Crystal, Case, Theory, Remark, Mean effective co-ordination number of scandium, Average bond length d_avg at the Sc site [Å], Average Bader charge of Sc [e], Minimum distance between scandium atoms [Å], Smallest separation between scandium and a vacant oxygen site [Å], Average change in host bond vectors far from the dopant sites [Å]
"slab model of the orthorhombic Pca21 Hf₀.₅Zr₀.₅O₂ (100) surface (free-standing, 6 cation layers)", "polar axis c, Hf and Zr in alternate planes, 1×2 cell, bare, doped with 2 Sc for Hf and 1 O vacancy per 51 Å² cell, dopants in the second cation layer at the face with the lower vacuum level before doping", r²SCAN+rVV10, not checked against measurements; the doped film is only metastable, 5.3, 2.080, 2.09, 3.66, 2.19, 0.02